Computed values

3C-SiC (F-43m), substitutional manganese on the silicon site, global-minimum configuration found for each charge state by hybrid DFT (HSE06) (remark: not checked against measurements) => lowest principal value of the defect elastic dipole, q = -1, Fermi energy at the valence-band maximum (expansion positive) 2.4 eV, intermediate principal component of the defect elastic dipole in charge state -1, Fermi energy at the valence-band maximum, positive for a defect that expands the host 9.7 eV, highest principal component of the elastic dipole tensor, P_max (charge state -1, Fermi level at the valence band maximum, positive for expansion of the host) 9.7 eV
diamond cubic Si (Fd-3m), interstitial C next to interstitial N, in its lowest form at each charge by DD-r2SCAN => minimum principal component of the elastic dipole tensor for q = 0 (positive = expansive) -0.4 eV, middle principal value of the elastic dipole tensor Pij at q = 0 (positive = expands the crystal) 6.5 eV, elastic dipole tensor, max. principal value (q = 0, > 0 for expansion) 24.9 eV
AlN, hydrogen interstitial, at the energy minimum of the migration path by DFT (r2SCAN) (remark: a rival form or path lies close; not checked against measurements) => lowest principal value of the defect elastic dipole, q = +1, Fermi energy at the valence-band maximum (expansion positive) 3.5 eV, intermediate principal component of the defect elastic dipole in charge state +1, Fermi energy at the valence-band maximum, positive for a defect that expands the host 3.5 eV, highest principal component of the elastic dipole tensor, P_max (charge state +1, Fermi level at the valence band maximum, positive for expansion of the host) 13.5 eV
o-HfO2 (Pca2_1), oxygen–hafnium divacancy (Va_O–Va_Hf), global-minimum configuration found for each charge state by DFT (r2SCAN) (remark: the supercell may bias an open shell's anisotropy; not checked against measurements) => lowest principal value of the defect elastic dipole, q = -3, Fermi energy at the valence-band maximum (expansion positive) 2.3 eV, intermediate principal component of the defect elastic dipole in charge state -3, Fermi energy at the valence-band maximum, positive for a defect that expands the host 12.4 eV, highest principal component of the elastic dipole tensor, P_max (charge state -3, Fermi level at the valence band maximum, positive for expansion of the host) 14.5 eV